crystal & system & method & remark & log10 of the net rate per site in s⁻¹, ignoring competing reactions (150 °C) & log10 of the net rate per site in s⁻¹, ignoring competing reactions (250 °C) & log10 of the net rate per site in s⁻¹, ignoring competing reactions (350 °C) & log10 of the net rate per site in s⁻¹, ignoring competing reactions (450 °C) \\
\hline
a-HfO$_2$ (6.7 OH/nm²) & reaction Ge2H6 → GeH3* + GeH3*, at a gas pressure of 10 Pa, in a 1.19 nm² simulation cell & transition-state theory on rev-vdW-DF2//r2SCAN+rVV10 & this method missed its lab check on sticking probabilities; a lower path may exist; one patch of a glass that a learned potential made; the product can fall back, so it assumes a further step that takes 1 s; with estimated vibrations & -15.1 & -14.7 & -14.5 & -14.3 \\